First-principles data

compound & system & theory & remark & result \\
\hline
H elimination from adsorbed SiH$_4$ to adsorbed SiH$_3$ on Si-terminated IrSi(011) (lattice axes b < a < c) carrying 7.6 preadsorbed Si/nm² & 1.57 nm² of surface per periodic cell & rev-vdW-DF2 & - & silicon-hydrogen distance in the activated complex (bond being broken) 1.67 Å; abs(ν$_{imag}$) at the TS, rigid slab 192 1/cm; net adsorbate charge at the transition state from Bader analysis -0.20 e; ZPVE correction to the forward barrier height -0.05 eV \\
one Br atom on free-standing monolayer 1H-WS$_2$ with a double S vacancy spanning both faces at minimum separation & at the penetration transition state & rev-vdW-DF2 on r²SCAN+rVV10 geometries & bonds of the sheet break open; new bonds form within the sheet; an electronic state is unsure & net spin moment 1 μB \\